DFT results

Crystal	Space group	Functional	Energy of mixing from SrSe and CaSe in the Fm-3m structure [meV/atom]
Ca3SrSe4	Pm-3m, No. 221	r²SCAN	21.29